First-principles data

According to PBEsol, Ti2AsTe2 (No. 166) (compare: mixture) has a V_PBEsol of 21.94 Å3/atom and a PBEsol formation energy of -0.831 eV atom⁻¹.
At the PBEsol level, Ti5NbC4 (titanium niobium carbide) (No. 12) (compare: mixture) shows a V_PBEsol of 12.02 Å3/atom, a PBEsol formation energy of -0.756 eV atom⁻¹ and a maximum atomic moment m_max at the PBEsol level of 0.00 Bohr magnetons.
According to PBEsol, Hf2GeN (No. 194) (compare: mixture) has a V_PBEsol of 14.90 Å3/atom and a PBEsol formation energy of -1.234 eV atom⁻¹.
At the PBEsol level, Zr3Cd3O (zirconium cadmium oxide) (No. 227) (compare: mixture) shows a V_PBEsol of 17.90 Å3/atom and a PBEsol formation energy of -0.881 eV atom⁻¹.
According to PBEsol, Ta5VC6 (tantalum vanadium carbide) (No. 12) (compare: elements) has a V_PBEsol of 10.64 Å3/atom, a PBEsol formation energy of -0.631 eV atom⁻¹ and a maximum atomic moment m_max at the PBEsol level of 0.00 Bohr magnetons.
According to PBEsol, Cu2Ta4O11 (copper tantalum oxide) (No. 15) (compare: mixture) has a V_PBEsol of 12.26 Å3/atom and a PBEsol formation energy of -2.418 eV atom⁻¹.
At the PBEsol level, Nb4CoSi (niobium cobalt silicide) (No. 124) (compare: mixture) shows a V_PBEsol of 15.60 Å3/atom and a PBEsol formation energy of -0.392 eV atom⁻¹.
At the PBEsol level, Zr5N2 (zirconium nitride) (No. 15) (compare: elements) shows a V_PBEsol of 16.81 Å3/atom and a PBEsol formation energy of -1.164 eV atom⁻¹.
At the PBEsol level, Sr4MoO6 (strontium molybdenum oxide) (No. 167) (compare: mixture) shows a V_PBEsol of 14.73 Å3/atom, a PBEsol formation energy of -2.608 eV atom⁻¹ and a maximum atomic moment m_max at the PBEsol level of 0.85 Bohr magnetons.
At the PBEsol level, ZrNbC2 (zirconium niobium carbide) (No. 166) (compare: elements) shows a V_PBEsol of 11.79 Å3/atom and a PBEsol formation energy of -0.797 eV atom⁻¹.